We ran r2SCAN+rVV10 on wurtzite-type AlN with zinc substituted on 8.33% and titanium on 8.33% of the cation sites ((0001) thin film under 0% biaxial strain, one quasirandom Al₄₀Zn₄Ti₄N₄₈ supercell, monodomain state) (remark: not checked against measurements) and found that its piezoelectric stress constant e33 is 1.74 C/m², its piezoelectric stress constant e31 is -0.59 C/m², its piezoelectric stress constant e15 is -0.27 C/m² and its effective thin-film piezoelectric coefficient e31,f is -1.20 C/m².
We ran LAK on r2SCAN geometries on F-substituted ZnO (P63mc, O-site dopant fraction 6.25%, dopant concentration 2.6×10²¹ cm⁻³) (regularly spaced neutral dopants, constrained to the pristine r2SCAN cell, no SO coupling) (remark: not checked against measurements) and found that its Fermi energy referenced to the CBM (RBA, dopant-free host, same electron density) is 1.737 eV and its DOS(E_F) of the pristine host under equivalent rigid-band electron doping is 3.3e+21 per eV per cm³.
We ran HSE06 (partly with r2SCAN force constants) + T-matrix and Boltzmann transport on a substitutional germanium impurity at the indium site (GeIn) in InN (net charge +1 per defect, number density 1 x 10^20/cm^3, scattering by free charge carriers excluded) (remark: the same calculation in r2SCAN missed its lab check on dopants that give free carriers; the defect's scattering is probably a little low) and found that its phonon thermal conductivity normal to the c-axis at room temperature is 75.7 W/(m·K) and its c-axis lattice thermal conductivity κ_L at room temperature is 78.8 W/(m·K).
We ran r2SCAN+rVV10 on a near-interface Si dangling bond with three N back-bonds at Si₃N₄ on both polar faces of GaN (1.0 Å into the amorphous Si3N4 from interface 2, the N face, (000-1), of GaN against Si3N4, total charge 0, reaction: Si• + H2 → Si-H + H) (remark: one path at one site in one model; the products have a lower arrangement; not checked against measurements) and found that its activation energy of the reverse reaction is 0.14 eV and its energy of the final state relative to the initial state is 0.43 eV.
When the elementary step cyclo[C(CH₂CH₃)CH(O)CHCHCHCH]* → cyclo[C(CH₂CH₂)CH(O)CHCHCHCH]* + H* on the Ru(101̄5) surface is calculated with optB88-vdW//rev-vdW-DF2 (remark: not checked against measurements), the reaction energy relative to isolated adsorbed species, without coadsorbate interactions is -0.32 eV.
We ran r²SCAN on a Ga atom (neighbours O at 1.84, 1.84 and 1.86 Å; H at 1.63 Å; nearest metal In at 3.04 Å; 1.63 Å from the defect) at an O vacancy holding two H (charge 0; as two H on metals; the missing O was bonded to 2 In, 1 Ga and 1 Zn; nearest metals Ga at 1.7 Å, Zn at 2.1 Å, In at 2.5 Å, In at 2.8 Å and Ga at 2.9 Å) in low-density non-crystalline InGaZnO₄ (mass density 5.53 g/cm³) (remark: not checked against measurements; a learned potential made the glass; with the core hole its sign may differ) and found that its initial-state Ga 1s core-level shift (CLS) from the mean Ga binding energy in the defect-free film is 0.62 eV and its defect-induced initial-state shift in the Ga 1s binding energy of the same atom is 0.35 eV.
When lone antimony adatom on suspended monolayer 1H-WSe₂ with a tungsten monovacancy (binding site reached from above, in-plane periodic sheet, 80 atoms per cell excluding the adatom) is calculated with r2SCAN+rVV10, the E_HOMO vs. vacuum level on the side with the atom is -4.73 eV and the lowest unoccupied level relative to vacuum on the atom side is -4.23 eV.
When gas-phase NHBr fragmenting into NH and atomic bromine is calculated with r2SCAN-D4//ωB97X-D3(BJ) (remark: not checked against measurements), the dissociation energy at 0 K is 2.29 eV.
We ran r2SCAN+rVV10 on a B atom (in BCl3HHfO2; bonded to 2 O, and to O of the surface) of the adsorbed product of the step B-O-H* + HfCl4 → B-O-HfCl3* + HCl (earlier: BCl3 binds at O-H and loses Cl as HCl, then H2O replaces the grafted group's Cl with OH, releasing HCl (twice)) on α-cristobalite SiO2(101) with 4.9 single silanols per nm² (coverage 0.61 per nm²) (remark: the product may have lower forms) and found that its min. B-O bond distance is 1.35 Å, its B-O bond length (max) is 1.41 Å, its B–O(surf) bond length is 1.35 Å and its height relative to the topmost heavy atom of the surface before adsorption is 0.7 Å.
We ran RPBE//r2SCAN+rVV10 on the etch step I2(g) → I (on its neighbour I) + I (on the site's own Ge), with the surface's Ge-I parted, which frees I2 (the first reaction of I2 near the Ge-Si back bond of (*Si)GeI3) on H-terminated Si(111) with one H per top-layer Si atom (surface area of 1.15 nm² per cell) (remark: r2SCAN+rVV10 missed its lab check on barriers; another bond may react more easily) and found that its barrier height measured from the adsorbed state is 0.87 eV, its TS energy relative to separated reactants is 1.01 eV, its E_a,rev is 0.89 eV and its effective activation energy E_a,eff (largest uphill climb from any state to a later one) is 1.01 eV.
When MoSi₂ (No. 139) (C11b, tension ∥ [001] plus a constant hydrostatic stress σ_h = 2 GPa (tensile), other σ_ij relaxed, σ and ε referenced to the state under σ_h alone) is calculated with r²SCAN, the minimum eigenvalue of the acoustic tensor at 5% tensile strain is 141.9 GPa and the minimum eigenvalue of the acoustic tensor at 7.5% tensile strain is 117.3 GPa.
We ran transition-state theory with Eckart tunneling on ωB97M-V//ωB97X-D3(BJ) on the gas-phase reaction Al(CH3CH(CH3)O)(CH3)2 + Si(NH2)4 → Al(CH3CH(CH3)O)(CH3)(NH2) + Si(CH3)(NH2)3 (second reactant: a molecular model of an amino group; surface modeled: silicon nitride) (remark: not checked against measurements; the pair has a much lower bound form, so the molecule may stay on the site instead; another of the model's groups binds in the highest saddle, which may lie too low) and found that its log10(k_∞/k_coll) at 100 °C is -12.9, its log10(k_∞/k_coll) at 200 °C is -11.9, its log10(k_∞/k_coll) at 300 °C is -11.3 and its log10(k_∞/k_coll) at 400 °C is -10.8.
We ran a collision-limit estimate on PBE0-D3(BJ) with Lindemann falloff on the gas-phase reaction Ru(CO)4 → Ru(CO)3 + CO (remark: not checked against measurements) and found that its log10 of the upper-bound rate coefficient in s⁻¹ (300 °C, 100 Pa N₂ buffer gas) is 1.2.
We ran HSE06-D3(BJ)//r2SCAN+rVV10 on the reaction Al* + F* + C2H6(g) → Al(C2H5)* + HF(g) at the added Al atom (originally bonded to 5 F) on α-AlF₃(011̄2) decorated with a single added AlF₃ unit (surface area of 1.92 nm² per cell) (remark: not checked against measurements) and found that its reaction energy of the ligand uptake step is 1.79 eV.
We ran RPBE on r2SCAN+rVV10 geometries on single Co atom on freestanding pristine monolayer PtSe₂ in the 1T phase (remark: the same calculation in r2SCAN+rVV10 missed its lab check) and found that its maximum binding energy over all sites, relative to the free atom (positive = bound) is 1.83 eV and its penetration transition-state energy vs. free atom is -0.81 eV.
We ran HSE06 on an O dangling bond (backed by one Si) with added H near the interface of SiO2 on Si(111) (a-SiO₂ side of interface 1, d = 4.2 Å) (remark: one site in one model; the defect moves or rebonds away from this site; a lower structure may be missing; this method missed its lab check) and found that its energy gained on binding a free hydrogen atom when the Fermi level lies at the valence band maximum of silicon is 2.51 eV, its H detachment energy to a free atom (electron chemical potential at Si midgap, positive if bound) is 3.07 eV and its binding energy relative to an isolated H atom with the Fermi level at the Si conduction band minimum (positive = bound) is 3.64 eV.
When the reaction IrF₂* + H* → IrF* + HF* on the Al/Ir-terminated IrAl(110) surface is calculated with RPBE//rev-vdW-DF2 (remark: this method puts whole depositions too far uphill), the reaction energy relative to isolated adsorbed species, without coadsorbate interactions is 0.31 eV.
We ran r2SCAN-D4/SMD//B3LYP-D4 on the reaction of Ti(OH)₃(OTiF(OH)₂) with H₂O₂ in water to yield TiF(OH)₂(OOH) and Ti(OH)₄ (un-ionized molecules at 1 M in pure water, without explicit solvation) (remark: checked against only a few measurements) and found that its G(products) − G(reactants) at 25 °C is 0.2 kJ mol⁻¹.
We ran ωB97M-V//ωB97X-D3(BJ) on the gas-phase dissociative electron attachment e⁻ + Ru(allyl)Br(CO)2 → Ru(allyl)Br(CO)⁻ + CO (remark: not checked against measurements) and found that its thermodynamic threshold (T = 0 K) is -0.69 eV.
We ran r2SCAN+rVV10 on rescaled rev-vdW-DF2 geometries on inward diffusion of F at the Al/Ni-terminated NiAl(110) surface (1.4 F atoms/nm², from its most stable site up to 2.15 Å deep to that 2.15 to 4.3 Å deep) (remark: not checked against measurements) and found that its overall ΔE‡ (no ZPE correction) is 0.44 eV.
We ran HSE06 on a substitutional yttrium impurity at the copper site (YCu) in cuprite (Cu₂O) and found that its shortest Y–O separation, defect charge +2 is 2.14 Å, its Δr(Y) from the lattice site, q = +2 is 1.12 Å, its shortest Y–O separation, defect charge +1 is 2.15 Å and its Δr(Y) from the lattice site, q = +1 is 1.06 Å.
We ran DD-PBE0 on interstitial O in amorphous In-Ga oxide (In:Ga = 1:2) (at a site where it rests at charge 0 as a peroxide ion, with O bonded to Ga at 1.95 Å, In at 2.31 Å, In at 2.54 Å, and O bonded to In at 2.19 Å, In at 2.22 Å, In at 2.49 Å, Fermi level at the conduction band minimum, against ½O2) (remark: a learned potential made the glass; not checked against measurements, and a related check on crystals missed; a single hole may be bound too weakly; one site in one model) and found that its formation energy at charge -1 is -0.84 eV.
When *CH₂C(N)CH₂O + *O → *CH₂C(N)CHO + *OH on Cu(111) is calculated with RPBE//rev-vdW-DF2, the E_a relative to separately adsorbed reactants is 0.95 eV.
When the gas-phase ligand exchange Mo(CH2CHCH2)Cp(CO)2 + BH3 → MoHCp(CO)2 + BH2CH2CHCH2 is calculated with ωB97X-D3(BJ), the molar entropy of the transition structure for elementary step 1 of 2 on the singlet PES relative to the separated reactants (298 K, 1 bar) is -156.0 J/(mol K) and the ZPE correction to the TS enthalpy relative to the isolated reactants (singlet surface, step 1 of 2) is 12.4 kJ mol⁻¹.